Cd$_2$Ti (P4/nmm, tetragonal) | HSE06 (remark: doubtful) | electronic DOS in a window of about ±0.2 eV centered on the Fermi energy 0.428 states/eV per atom
ZrMo2Te6 (P-31m) | HISS | electronic DOS in a window of about ±0.2 eV centered on the Fermi energy 0.360 states/eV per atom
CuAuSb (F$\bar{4}$3m, cubic), on the lattice of AuSnSb | rSCAN | electronic DOS in a window of about ±0.2 eV centered on the Fermi energy 0.435 states/eV per atom | mean Fermi speed 7.754 10⁵ m/s
RuSrP (P4/nmm, tetragonal) | r2SCAN | electronic DOS in a window of about ±0.2 eV centered on the Fermi energy 0.522 states/eV per atom